{"compound": "dissociation of adsorbed Ta(CH3)3Cl2 into Ta(CH3)3Cl* and Cl* on Al-terminated Al3Ta(110) bearing 7.2 CH3 per nm²", "system": "lateral cell area: 1.4 nm²", "method": "RPBE//rev-vdW-DF2", "remark": "the layer has a lower arrangement that the search missed; only an estimate, as no saddle converged", "ETS − E(gas-phase reactant) [eV]": 3.13}
{"compound": "the reaction Ru(acac)2(CO)2* → Ru(CH3C(O)CHC(CH2)O)(acac)(CO)2* + H* on Ru(10-15) precovered with 5.9 CO per nm²", "system": "1.69 nm² cell, acac: acetylacetonate", "method": "RPBE//rev-vdW-DF2", "remark": "any barrier to entering the layer is left out", "ETS − E(gas-phase reactant) [eV]": 3.34}